Task: estimate the DFT-LDA result for the (101̄0) surface plane of MoVN₂ (P3̄m1) (4.9-Å-thick slab).
Answer: surface formation energy 2.71 J m⁻²

Task: estimate the DFT-LDA result for TaTiCN (R3m) (remark: doubtful: it includes the strain energy of another functional's geometry).
Answer: E_f -1.33 eV/atom

Q: What does PBEsol0 give for the Hg_Tl defect in tetragonal InTlTe₂ (1 out of 8)?
A: The theoretical ε(lowest unoccupied) − ε(highest occupied) is 0.629 eV, the total spin magnetic moment of the cell is 1 μ_B and the maximum spin magnetic moment on a single atom is 0.117 μ_B.

Task: estimate the r2SCAN meta-GGA result for the neutral V_Sn defect in SnLi₂N₂ (P3̄m1) (45-atom simulation cell, with respect to the elemental phases) (remark: doubtful: it includes the strain energy of another functional's geometry).
Answer: ΔE_f 7.06 eV